Calculated properties

Sr<sub>2</sub>CoZnO<sub>2</sub>Se<sub>2</sub> (P3m1)
functional: DFT (LDA)
remark: not the ground state
max. atomic spin moment m<sub>s</sub>: 2.278 μ_B